At the AM05 level, ordered TiMoGe$_{1.5}$Si$_{2.5}$ (space group No. 38) shows a N(E) within ~0.4 eV of E$_F$ of 0.449 states/eV per atom.